Computed values

formula, symmetry, case, lab value, theory, remark, result
cubic zirconium(IV) oxide, -, -, "density 5.89 g/cm³ (cubic, single crystal, synthetic gem cubic zirconia); ZrO2 (P21/c): cohesive energy 7.59 eV per atom (atomization enthalpy at 298 K, from measured heats, thermochemical cycle)", r2SCAN+rVV10, -, crystallographic density Dx 6.25 g/cc; cohesive energy 7.65 eV per atom
As4Hg2SiSn, I-4, -, -, r2SCAN+rVV10, -, computed VBM–CBM gap 0.00 eV
AsF5, R32, -, -, r2SCAN+rVV10, -, crystallographic density Dx 3.17 g/cc; E_compound − E_competing phases 15 meV per atom; cohesive energy 3.48 eV per atom
Al2Mo4O9, P-3c1, -, -, r2SCAN+U, -, mean atomic volume 10.8 Å³/atom
La2MnGa10, I4/mmm, -, -, r²SCAN, -, computed VBM–CBM gap 0.00 eV
O5RhTiY, Cmc21, -, -, r²SCAN, -, ΔHf -2.63 eV per atom
CaGe2HMn2, P4/mmm, (1 1 3)-oriented surface, -, r²SCAN, -, γ_surf 1.08 J/m2
AlO6Ti3, P2/c, -, -, "r2SCAN, harmonic", -, "r2SCAN frequency of the lowest optical mode at Γ (negative values denote imaginary frequencies) 99 cm-1; highest zone-centre mode frequency from r²SCAN, neglecting LO–TO splitting 755 cm-1; min. cell-doubling phonon freq. (r2SCAN, imaginary as negative) 49 cm-1; max. imag. phonon freq. (r2SCAN, listed as negative, 0 if none) 0 cm-1; highest lattice vibrational frequency from the r2SCAN meta-GGA 755 cm-1; average phonon frequency (r2SCAN) 396 cm-1"
LaTh3Cr8Si8, P4/mmm, (103) surface, -, r²SCAN, -, γ_surf 1.75 J/m2
AgCuAl2S4, Pc, -, -, HSE, -, computed VBM–CBM gap 3.00 eV
In3NbS6, Cm, -, -, r2SCAN+rVV10, -, computed minimum direct band gap 0.16 eV
FeNi4, I4/m, (1 2 1)-oriented surface, FeNi4 (Fm-3m): work function 5 eV, r²SCAN, -, work function φ 4.97 eV
GaMn, P21, (0 0 1)-oriented surface, -, r²SCAN, -, work function φ 3.89 eV
CaMg2Se3, I4/mmm, -, -, r2SCAN+rVV10, the crystal is unstable, energy to release solid Se 2.82 eV per Se atom
F2O4Ru2V, Pmn21, -, -, r2SCAN+U, -, computed VBM–CBM gap 0.00 eV
AlMn3Ti2, C2/m, (1 1 -2)-oriented surface, -, r²SCAN, -, work function φ 4.11 eV
potassium metagallate, I-42d, -, KGaO2 (Pbca): density 3.78 g/cm³, r²SCAN, -, crystallographic density Dx 3.88 g/cc; E_compound − E_competing phases -125 meV per atom; cohesive energy 4.36 eV per atom
Cr2GeTe3, P63/mmc, -, -, r2SCAN+rVV10, -, highest magnetic moment on any atom 3.79 Bohr magnetons; saturation magnetic polarisation Js 0.64 T; absolute spin polarisation at the Fermi level 99 %; energy of the lowest non-ferromagnetic order relative to the ferromagnetic state 86 meV per magnetic atom
Al2CaS6Ta, P63/mcm, -, -, r²SCAN, -, net magnetization 0.10 μB/atom
ferric orthophosphate, I41md, -, "FePO4 (α, trigonal, P3121): density 3.02 g/cm³", r2SCAN+U, -, crystallographic density Dx 4.63 g/cc
AsCd4I2P, I-42m, -, -, r2SCAN+rVV10, -, crystallographic density Dx 5.22 g/cc; E_compound − E_competing phases 36 meV per atom; cohesive energy 2.18 eV per atom
Cs3CoFe3O8, Cc, -, -, HSE, -, computed minimum direct band gap 2.82 eV; crystallographic density Dx 4.32 g/cc; E_compound − E_competing phases 10 meV per atom
Ba2NiPdO5, P2/m, -, -, r2SCAN+U, -, mean atomic volume 15.1 Å³/atom
CoPd2In3, P-3m1, "double counting: fixed, kelvin: 600", -, "PBEsol+DMFT at 600 K with a fixed double counting, paramagnetic", -, "energy gap from paramagnetic DMFT 0.0 eV; m*/m_DFT from DMFT 1.90; Sommerfeld coefficient γ per formula unit from DMFT 19.9 mJ/(mol K²); maximum persistent local moment μ_loc (one Cartesian component, paramagnetic DMFT) 0.70 Bohr magnetons; maximum root-mean-square z component of the instantaneous local moment in DMFT 1.48 Bohr magnetons"
Ga2NSc6, Fm-3m, -, -, r²SCAN, the magnetic order is undecided, highest magnetic moment on any atom 0.08 Bohr magnetons; saturation magnetic polarisation Js 0.08 T; absolute spin polarisation at the Fermi level 3 %; energy of the lowest non-ferromagnetic order relative to the ferromagnetic state 0.7 meV per magnetic atom
Mg3Nb15Sn2, P-4m2, -, -, r²SCAN, -, mean atomic volume 18.5 Å³/atom
Ni2O4Sr, P21/m, -, -, r2SCAN+U, the magnetic order is undecided, net magnetization 0.14 μB/atom
O4SnTa, C2/c, -, -, r2SCAN+rVV10, -, ΔHf -2.51 eV per atom
BaGa4HfO24Sr6Ta4, R3, -, -, r²SCAN, -, crystallographic density Dx 7.32 g/cc; E_compound − E_competing phases 53 meV per atom; cohesive energy 6.26 eV per atom
TiU, Pmma, (1 1 2)-oriented surface, -, GGA-PBEsol, -, γ_surf 2.20 J/m2
Mo2N3, Cmc21, -, -, r²SCAN, -, ΔHf -0.21 eV per atom
C6PbSi2Ti9, P-3m1, -, -, r²SCAN, -, mean atomic volume 12.6 Å³/atom